Computed values

r²SCAN gives a Fe-on-Cr substitution in Ba₃Cr₂O₈ [No. 166] (substitution level 1/4) a D(E) averaged from about 0.4 eV below to about 0.4 eV above EF of 0.320 states/eV per atom, a degree of spin polarisation around EF of 99.86 %, a net spin magnetisation per cell of 6.001 μ_B and a largest local spin magnetic moment μ_spin of 2.932 μ_B.
HSE06 predicts that La₂GaTe [No. 63] has a D(E) averaged from about 0.4 eV below to about 0.4 eV above EF of 0.555 states/eV per atom.
r2SCAN+SOC predicts that MgAu₅Bi [No. 123] has a D(E) averaged from about 0.4 eV below to about 0.4 eV above EF of 0.338 states/eV per atom.
HSE12s gives a Nb-on-Rh substitution in CsCl-type RhIn [No. 221] (substitution level 1/16) a D(E) averaged from about 0.4 eV below to about 0.4 eV above EF of 0.364 states/eV per atom.
HISS gives a neutral missing vanadium atom (site 3 of 5) in V₁₂Al₃Ge [No. 47] (32 atoms per supercell) a D(E) averaged from about 0.4 eV below to about 0.4 eV above EF of 0.760 states/eV per atom.
HISS predicts that a neutral Ti-on-Nb antisite in TiNbZn4 [F-43m] (24-atom cell) has a D(E) averaged from about 0.4 eV below to about 0.4 eV above EF of 0.660 states/eV per atom.
HISS predicts that a Ga-on-Au substitution in LaAu₂ZnAl₂ [No. 12] (substitution level 1/8) has a D(E) averaged from about 0.4 eV below to about 0.4 eV above EF of 0.322 states/eV per atom.
r2SCAN-L gives RuNiSi [No. 62] a D(E) averaged from about 0.4 eV below to about 0.4 eV above EF of 0.824 states/eV per atom.